Simulation summary

Task: estimate the r2SCAN+rVV10 with its own Born charges and ε∞ result for the perovskite polymorph of KNbO3 (film, (110) orientation, +2% biaxial strain, space group No. 8 (Cm), pseudocubic axes a ≤ b, monodomain, T = 0 K, strain clamped) (remark: this method missed its lab check; functionals disagree over twofold along one direction; functionals give different space groups; the cell is polar, so this may be a frozen ferroelectric's response; one mode may be slightly unstable).
Answer: static dielectric constant along a 36.6, zero-frequency dielectric constant for E ∥ b 36.6 and static relative permittivity along the c axis 20.5

Task: estimate the r2SCAN+rVV10 with PBEsol's Born charges and ε∞ result for Ruddlesden-Popper Sr4Sn3O10 (stress-free, space group P21/c, the ideal Ruddlesden-Popper cell's axes a ≤ b, single domain at 0 K and fixed strain) (remark: the Ruddlesden-Popper cell can't hold tilts that may lower it).
Answer: static dielectric constant along a 17.3, zero-frequency dielectric constant for E ∥ b 17.3 and static relative permittivity along the c axis 13.4